aqueous equilibrium C2H6O7P2²⁻ ⇌ C2H5O7P2³⁻ + H⁺, ligand, in any protonation state: 1-hydroxyethane-1,1-diphosphonate
functional: ωB97M-V/SMD//B3LYP-D4 with 12 explicit outer waters
remark: the method's mean absolute error on like measurements is 1.1 log units
acid dissociation constant (pKa) at 25 °C: 6.8
standard Gibbs energy of reaction (Δ<sub>r</sub>G°) at 25 °C: 38.8 kJ mol⁻¹

acid dissociation [RuF3(H2O)3] ⇌ [RuF3(OH)(H2O)2]⁻ + H⁺ in water
functional: ωB97M-V/SMD//B3LYP-D4 with no outer waters and a literature proton hydration energy
remark: this method missed its lab check; the method's mean absolute error on like measurements is 4.1 log units
acid dissociation constant (pKa) at 25 °C: 5.1
standard Gibbs energy of reaction (Δ<sub>r</sub>G°) at 25 °C: 29.0 kJ mol⁻¹

aqueous protolytic equilibrium [MnF(H<sub>2</sub>O)<sub>5</sub>]²⁺ ⇄ [MnF(OH)(H<sub>2</sub>O)<sub>4</sub>]⁺ + H⁺
functional: PBE0-D3(BJ)/SMD//B3LYP-D4 with 12 explicit outer waters
remark: the same calculation in ωB97M-V/SMD missed its lab check; the method's mean absolute error on like measurements is 2.2 log units
acid dissociation constant (pKa) at 25 °C: -1.5

[Mn(OH)<sub>2</sub>(H<sub>2</sub>O)<sub>3</sub>] = [Mn(OH)<sub>3</sub>(H<sub>2</sub>O)]⁻ + H<sub>2</sub>O + H⁺ in water
functional: r2SCAN-D4/SMD//B3LYP-D4 with no outer waters and a literature proton hydration energy
remark: the same calculation in ωB97M-V/SMD missed its lab check; the method's mean absolute error on like measurements is 4.0 log units
acid dissociation constant (pKa) at 25 °C: 13.2

[Mg(HO<sub>2</sub>)(H<sub>2</sub>O)<sub>5</sub>]⁺ = [Mg(HO<sub>2</sub>)(OH)(H<sub>2</sub>O)<sub>3</sub>] + H<sub>2</sub>O + H⁺ (aqueous), ligand, in any protonation state: peroxide
functional: PBE0-D3(BJ)/SMD//B3LYP-D4 with no outer waters and a literature proton hydration energy
remark: the same calculation in ωB97M-V/SMD missed its lab check; the method's mean absolute error on like measurements is 4.1 log units
acid dissociation constant (pKa) at 25 °C: 14.5

the aqueous equilibrium [SbCl2(OH)(H2O)] ⇌ [SbCl2(OH)2]⁻ + H⁺
functional: DLPNO-CCSD(T)/CBS//B3LYP-D4 plus ωB97M-V/SMD solvation with no outer waters and a literature proton hydration energy
remark: the same calculation in ωB97M-V/SMD missed its lab check; the method's mean absolute error on like measurements is 4.4 log units
acid dissociation constant (pKa) at 25 °C: 2.4

reversible dissociation of C<sub>4</sub>H<sub>6</sub>O<sub>6</sub>(aq) to C<sub>4</sub>H<sub>5</sub>O<sub>6</sub>⁻(aq) and H⁺(aq), ligand, in any protonation state: L-tartrate
functional: ωB97M-V/C-PCM//B3LYP-D4 with no outer waters and a literature proton hydration energy
remark: the same calculation in ωB97M-V/SMD missed its lab check
acid dissociation constant (pKa) at 25 °C: 3.2

solution-phase equilibrium [GeCl<sub>4</sub>(OH)(H<sub>2</sub>O)]⁻ ⇄ [GeCl<sub>4</sub>(OH)<sub>2</sub>]²⁻ + H⁺ (solvent: water)
functional: ωB97M-V/C-PCM//B3LYP-D4 with no outer waters and a literature proton hydration energy
remark: the same calculation in ωB97M-V/SMD missed its lab check
acid dissociation constant (pKa) at 25 °C: 0.7

[In(NH<sub>2</sub>OH)(H<sub>2</sub>O)<sub>5</sub>]³⁺(aq) ⇌ [In(NH<sub>2</sub>OH)(OH)(H<sub>2</sub>O)<sub>4</sub>]²⁺(aq) + H⁺(aq), ligand, in any protonation state: hydroxylamine
functional: r2SCAN-D4/SMD//B3LYP-D4 with no outer waters and a literature proton hydration energy
remark: the same calculation in ωB97M-V/SMD missed its lab check; the method's mean absolute error on like measurements is 4.0 log units
acid dissociation constant (pKa) at 25 °C: -1.9

the aqueous equilibrium [ScCl(H2O)7]²⁺ ⇌ [ScCl(OH)(H2O)4]⁺ + 2 H2O + H⁺
functional: ωB97M-V/C-PCM//B3LYP-D4 with no outer waters and a literature proton hydration energy
remark: the same calculation in ωB97M-V/SMD missed its lab check
acid dissociation constant (pKa) at 25 °C: -6.4

[Cr(H<sub>2</sub>O)<sub>6</sub>]³⁺(aq) ⇌ [Cr(OH)(H<sub>2</sub>O)<sub>5</sub>]²⁺(aq) + H⁺(aq)
functional: ωB97M-V/C-PCM//B3LYP-D4 with no outer waters and a literature proton hydration energy
remark: the same calculation in ωB97M-V/SMD missed its lab check
acid dissociation constant (pKa) at 25 °C: -12.9

loss of H⁺ and 2 H<sub>2</sub>O from [Ti(OH)<sub>4</sub>(H<sub>2</sub>O)<sub>2</sub>] to form [TiO(OH)<sub>3</sub>]⁻ in water
functional: LC-ωPBE-D3(BJ)/SMD//B3LYP-D4 with no outer waters and a literature proton hydration energy
remark: the same calculation in ωB97M-V/SMD missed its lab check; the method's mean absolute error on like measurements is 4.1 log units
acid dissociation constant (pKa) at 25 °C: 2.2

the aqueous equilibrium [GaCl(H2O)5]²⁺ ⇌ [GaCl(OH)(H2O)4]⁺ + H⁺
functional: ωB97M-V/SMD//B3LYP-D4 with no outer waters and a literature proton hydration energy
remark: this method missed its lab check; the method's mean absolute error on like measurements is 4.1 log units
acid dissociation constant (pKa) at 25 °C: -2.4
standard Gibbs energy of reaction (Δ<sub>r</sub>G°) at 25 °C: -13.9 kJ mol⁻¹

[Mo(H<sub>2</sub>O)<sub>6</sub>]³⁺(aq) ⇌ [Mo(OH)(H<sub>2</sub>O)<sub>5</sub>]²⁺(aq) + H⁺(aq)
functional: ωB97M-V/SMD//B3LYP-D4 with 12 explicit outer waters
remark: this method missed its lab check; the method's mean absolute error on like measurements is 1.6 log units
acid dissociation constant (pKa) at 25 °C: 0.4
standard Gibbs energy of reaction (Δ<sub>r</sub>G°) at 25 °C: 2.2 kJ mol⁻¹

solution-phase equilibrium [WO<sub>2</sub>(HPO<sub>4</sub>)(OH)(H<sub>2</sub>O)<sub>2</sub>]⁻ ⇄ [WO<sub>2</sub>(HPO<sub>4</sub>)(OH)<sub>2</sub>(H<sub>2</sub>O)]²⁻ + H⁺ (solvent: water), ligand, in any protonation state: phosphate
functional: LC-ωPBE-D3(BJ)/SMD//B3LYP-D4 with no outer waters and a literature proton hydration energy
remark: the same calculation in ωB97M-V/SMD missed its lab check; the method's mean absolute error on like measurements is 4.1 log units
acid dissociation constant (pKa) at 25 °C: 5.5

loss of H⁺ and 2 H<sub>2</sub>O from [VOF<sub>2</sub>(OH)(H<sub>2</sub>O)<sub>2</sub>] to form [VO<sub>2</sub>F<sub>2</sub>]⁻ in water
functional: DLPNO-CCSD(T)/CBS//B3LYP-D4 plus ωB97M-V/SMD solvation with no outer waters and a literature proton hydration energy
remark: the same calculation in ωB97M-V/SMD missed its lab check; the method's mean absolute error on like measurements is 4.4 log units; a large T1 diagnostic
acid dissociation constant (pKa) at 25 °C: -6.1

the aqueous equilibrium [Ir(OH)5(H2O)]²⁻ ⇌ [Ir(OH)6]³⁻ + H⁺
functional: r2SCAN-D4/SMD//B3LYP-D4 with no outer waters and a literature proton hydration energy
remark: the same calculation in ωB97M-V/SMD missed its lab check; the method's mean absolute error on like measurements is 4.0 log units
acid dissociation constant (pKa) at 25 °C: 17.3

[Hf(OH)(H<sub>2</sub>O)<sub>7</sub>]³⁺(aq) ⇌ [Hf(OH)<sub>2</sub>(H<sub>2</sub>O)<sub>6</sub>]²⁺(aq) + H⁺(aq)
functional: ωB97M-V/SMD//B3LYP-D4 with no outer waters and a literature proton hydration energy
remark: this method missed its lab check; the method's mean absolute error on like measurements is 4.1 log units
acid dissociation constant (pKa) at 25 °C: -2.6
standard Gibbs energy of reaction (Δ<sub>r</sub>G°) at 25 °C: -14.8 kJ mol⁻¹

the aqueous equilibrium [Ce(NH3)(H2O)8]⁴⁺ ⇌ [Ce(NH3)(OH)(H2O)7]³⁺ + H⁺
functional: PBE0-D3(BJ)/SMD//B3LYP-D4 with no outer waters and a literature proton hydration energy
remark: the same calculation in ωB97M-V/SMD missed its lab check; the method's mean absolute error on like measurements is 4.1 log units
acid dissociation constant (pKa) at 25 °C: -7.1

reversible dissociation of HNO<sub>3</sub>(aq) to NO<sub>3</sub>⁻(aq) and H⁺(aq), ligand, in any protonation state: nitrate
functional: ωB97M-V/SMD//B3LYP-D4 with no outer waters and a literature proton hydration energy
remark: this method missed its lab check; the method's mean absolute error on like measurements is 3.0 log units
acid dissociation constant (pKa) at 25 °C: -5.8
standard Gibbs energy of reaction (Δ<sub>r</sub>G°) at 25 °C: -33.0 kJ mol⁻¹

aqueous equilibrium [ZnF3(H2O)2]⁻ ⇌ [ZnF3(OH)]²⁻ + H2O + H⁺
functional: r2SCAN-D4/SMD//B3LYP-D4 with no outer waters and a literature proton hydration energy
remark: the same calculation in ωB97M-V/SMD missed its lab check; the method's mean absolute error on like measurements is 4.0 log units
acid dissociation constant (pKa) at 25 °C: 11.3

the aqueous equilibrium H2S2O3 ⇌ HS2O3⁻ + H⁺, ligand, in any protonation state: thiosulfate
functional: DLPNO-CCSD(T)/CBS//B3LYP-D4 plus ωB97M-V/SMD solvation with no outer waters and a literature proton hydration energy
remark: the same calculation in ωB97M-V/SMD missed its lab check; the method's mean absolute error on like measurements is 3.2 log units
acid dissociation constant (pKa) at 25 °C: -10.1

aqueous equilibrium [CoF3(H2O)2]⁻ ⇌ [CoF3(OH)]²⁻ + H2O + H⁺
functional: PBE0-D3(BJ)/SMD//B3LYP-D4 with no outer waters and a literature proton hydration energy
remark: the same calculation in ωB97M-V/SMD missed its lab check; the method's mean absolute error on like measurements is 4.1 log units
acid dissociation constant (pKa) at 25 °C: 12.4

reaction [Cd(NO<sub>3</sub>)(H<sub>2</sub>O)<sub>5</sub>]⁺(aq) ⇌ [Cd(NO<sub>3</sub>)(OH)(H<sub>2</sub>O)<sub>4</sub>](aq) + H⁺(aq), ligand, in any protonation state: nitrate
functional: LC-ωPBE-D3(BJ)/SMD//B3LYP-D4 with no outer waters and a literature proton hydration energy
remark: the same calculation in ωB97M-V/SMD missed its lab check; the method's mean absolute error on like measurements is 4.1 log units
acid dissociation constant (pKa) at 25 °C: 14.8